{"compound": "Hf2GaN", "space_group": "R-3m, no. 166", "method": "PET-OMat-S (machine-learned potential)", "elastic tensor component C44 [GPa]": 74.22, "Poisson's ratio (Hill)": 0.280, "longitudinal wave velocity of the polycrystalline aggregate [km s⁻¹]": 4.662, "transverse sound velocity v_t of the polycrystalline aggregate [km s⁻¹]": 2.578, "Debye temperature from elastic wave velocities [K]": 342.3}
{"compound": "PbB2HfSe6", "space_group": "R-3, no. 148", "method": "MACE-MPA-0 (machine-learned potential)", "elastic tensor component C44 [GPa]": 14.03, "Poisson's ratio (Hill)": 0.330, "longitudinal wave velocity of the polycrystalline aggregate [km s⁻¹]": 3.337, "transverse sound velocity v_t of the polycrystalline aggregate [km s⁻¹]": 1.680, "Debye temperature from elastic wave velocities [K]": 189.9}
{"compound": "LaRu2Cu2C", "space_group": "P4/mmm", "method": "PET-OMAD-S (machine-learned potential)", "elastic tensor component C44 [GPa]": 31.71, "Poisson's ratio (Hill)": 0.343, "longitudinal wave velocity of the polycrystalline aggregate [km s⁻¹]": 5.205, "transverse sound velocity v_t of the polycrystalline aggregate [km s⁻¹]": 2.542, "Debye temperature from elastic wave velocities [K]": 345.5}
{"compound": "RhNiSb", "space_group": "P4/nmm, no. 129", "method": "PET-OMat-S (machine-learned potential)", "elastic tensor component C44 [GPa]": 28.09, "Poisson's ratio (Hill)": 0.394, "longitudinal wave velocity of the polycrystalline aggregate [km s⁻¹]": 4.565, "transverse sound velocity v_t of the polycrystalline aggregate [km s⁻¹]": 1.907, "Debye temperature from elastic wave velocities [K]": 257.2}